hybrid DFT (HSE06) run on VCr3Al [Cm] finished: calculated band gap = 0.00 eV
r²SCAN+rVV10 run on C12H10N2O4S [No. 2] finished: calculated band gap = 2.29 eV
hybrid DFT (HSE06) run on Fr2NaLuCl6 [Fm-3m] finished: calculated band gap = 6.73 eV
DFT (r2SCAN) run on cubic Laves phase SrPd2 finished: calculated band gap = 0.00 eV
hybrid DFT (HSE06) run on CeH2I3 [P-1] finished: calculated band gap = 2.78 eV
hybrid DFT (HSE06) run on K2CrVN4 (potassium chromium vanadium nitride) [No. 82] finished: calculated band gap = 0.00 eV
hybrid DFT (HSE06) run on RaReO4 [I41/a] finished: calculated band gap = 2.10 eV
DFT (r2SCAN) run on Ba3SrZn [P21/m] finished: calculated band gap = 0.00 eV